CsPbICl2 (space group P4/mmm)
functional: r²SCAN
remark: doubtful: the cell and its end members may not have kept one structure
energy relative to the composition-weighted average of CsPbCl₃ and CsPbI₃ in their Pm3̄m forms: 15.42 meV atom⁻¹